- polar Pca2₁ HfO2 containing Nd on 6.25% of cation sites together with compensating O-site vacancies on 1.56% of O sites, coherent with the (111) plane of the polar phase at -2% biaxial strain, in its own most stable orientation, one SQS supercell (Hf30Nd2O63): r2SCAN+rVV10 unit-cell volume per cation site 33.10 Å3, mean in-plane stress (tensile positive) -7.4 GPa